Calculated properties

According to DFT-r2SCAN, the W-H pair (W on Cu's site and interstitial H) in copper (Fm-3m) (supercell of 108 sites, pair distance 1.81 Å, 3 shared host neighbours, H with 3 neighbouring Cu) has a change in the relaxation volume on pairing of 1.6 Å³, a largest displacement of a host atom of 0.17 Å, a Bader charge of W of 0.64 e, a shortest W-Cu distance of 2.55 Å, a displacement of W off the lattice site of 0.03 Å and a Bader charge of H of -0.34 e.